Simulation summary

GaSe(0001) [P63/mmc] contacted by Pd2Si(0001) was studied in r2SCAN+rVV10 with HSE06 band edges (remark: this method failed a lab check: a barrier's change between two metals on one substrate), where its electron barrier equals 0.26 eV and its hole barrier equals 1.54 eV.

Within r2SCAN with HSE06 band edges, WIr on AlP(001) (remark: this method failed its lab check) is found to have an electron barrier of 0.83 eV and a hole barrier of 1.43 eV.

Tl(0001)/monolayer ZrSe3 was studied in r2SCAN+rVV10 with HSE06 band edges (remark: the sheet didn't stay whole; this method failed a lab check: a barrier's change between two contacts, against spectra), where its electron barrier equals 0.442 eV and its hole barrier equals 0.782 eV.

the CrB/Si(110) interface was studied in r2SCAN with HSE06 band edges (remark: this method failed its lab check), where its electron barrier equals 0.56 eV and its hole barrier equals 0.56 eV.

Within r2SCAN with HSE06 band edges, the ZrGa/6H-SiC(0001) interface (remark: this method failed its lab check) is found to have an electron barrier of 0.72 eV and a hole barrier of 2.19 eV.

Within r2SCAN+rVV10 with HSE06 band edges, Cmcm Zr3AlN(010) on F-43m ZnS(110) (remark: this method failed a lab check: a barrier's change between two metals on one substrate) is found to have an electron barrier of 1.02 eV and a hole barrier of 2.38 eV.

Within r2SCAN+rVV10 with HSE06 band edges, TbNiSb(100) contacted by CuAu3(100) (remark: this method failed a lab check: a barrier's change between two metals on one substrate; 4f levels left out) is found to have an electron barrier of 0.27 eV and a hole barrier of 0.18 eV.

As2Te3(201) contacted by TmAu(100) was studied in r2SCAN+rVV10 with HSE06 band edges (remark: this method failed a lab check: a barrier's change between two metals on one substrate; 4f levels left out), where its electron barrier equals 0.28 eV and its hole barrier equals 0.38 eV.

Within r2SCAN+rVV10 with HSE06 band edges, AlInAs2(112) [zincblende (110)] contacted by PrH2(111) (remark: this method failed a lab check: a barrier's change between two metals on one substrate; 4f levels left out) is found to have an electron barrier of 0.30 eV and a hole barrier of 1.10 eV.

the Zr3Au/GaN(000-1) interface was studied in r2SCAN with HSE06 band edges (remark: this method failed its lab check), where its electron barrier equals 0.42 eV and its hole barrier equals 2.73 eV.

Pmmn Cu3Sn(001) on Pnnm CaBr2(100) was studied in r2SCAN+rVV10 with HSE06 band edges (remark: this method failed a lab check: a barrier's change between two metals on one substrate), where its electron barrier equals 2.93 eV and its hole barrier equals 2.96 eV.

Within r2SCAN+rVV10 with HSE06 band edges, Os(0001) on PbO(001) (litharge structure) is found to have an electron barrier of 0.68 eV.